{"formula": "two-step rhodium thermal ALD on a Rh(111) substrate with a Rh(hfacac)(CO)2–N2H4 pulse sequence", "case": "doses: 10 Pa for 2 s then 100 Pa for 10 s, with 5 s purges, hfac: hexafluoroacetylacetonate", "xc": "a mean-field microkinetic model on RPBE//rev-vdW-DF2 (worse than guessing on published processes)", "remark": "this model missed its lab check; the model has no sink for the precursor's carbon, so any that stays limits growth; no growth of Rh; that may be false, as this functional puts deposition too far uphill", "net Rh deposition per ALD cycle at 300 °C [atoms/nm²]": 0.10}